DFT results

Calculations on Rb4KH5 (space group R-3m) with LDA yield a theoretical lowest direct band-gap energy E_dir of 2.587 eV. Calculations on Ba₄Sn₂SeS₇ (space group P1) with RS-DDH (remark: doubtful: the cells may differ in a second way, such as a distortion that only some of them made, so their differences needn't come from the stated change) yield a theoretical lowest direct band-gap energy E_dir of 3.624 eV. Calculations on ZrGeO₄ (space group Cmmm) ((001) in-plane biaxial strain of +0.75%) with r2SCANh yield a theoretical lowest direct band-gap energy E_dir of 2.871 eV. Calculations on InGaAl₂P₄ (space group P-42m) with LDA yield a theoretical lowest direct band-gap energy E_dir of 1.482 eV. With r2SCAN, we obtain for cubic perovskite RbMgCl₃ ((110) in-plane biaxial strain of -0.5%) a theoretical lowest direct band-gap energy E_dir of 5.584 eV. With HSE06, we obtain for BeZnTe₂ (space group Pmn2₁) (uniaxial strain ε = +1.2% along [001]) a theoretical lowest direct band-gap energy E_dir of 2.721 eV. Calculations on AgPbSeI (space group R3m) (on the lattice of NaPbSeI) with HSE06 yield a theoretical lowest direct band-gap energy E_dir of 2.307 eV. With HSE06, we obtain for wurtzite AlN (space group P63mc) (+1.5% shear strain between [1-100] and [11-20]) a theoretical lowest direct band-gap energy E_dir of 5.619 eV. Measurements on unstrained AlN (2H, P63mc) find a band gap of 6.2 eV (direct). With LMBJ, we obtain for NaLiCdTiO4 (space group I-4) (+1.5% biaxial strain in the (001) plane) a theoretical lowest direct band-gap energy E_dir of 5.782 eV. Calculations on HfRuIrAl (space group F-43m) (+1% uniaxial strain along [111]) with HSEsol yield a theoretical lowest direct band-gap energy E_dir of 0.632 eV, a strain energy of 1.617 meV atom⁻¹ and a uniaxial tensile stress (negative in compression) of 3.590 GPa. With PBEsol, we obtain for Pb4SSe2Te (space group P-4m2) a theoretical lowest direct band-gap energy E_dir of 0.413 eV. Calculations on Lu₃AuO₆ (space group P-1) with r2SCAN yield a theoretical lowest direct band-gap energy E_dir of 2.331 eV.